Calculated properties

Task: estimate the phonons at Γ and the response to a field (r2SCAN) result for cubic ordered Mg<sub>0.75</sub>Cd<sub>0.25</sub>S (space group No. 215).
Answer: AMSET input static dielectric constant ε<sub>0</sub> 6.9 and polar phonon effective energy ħω_eff 45 meV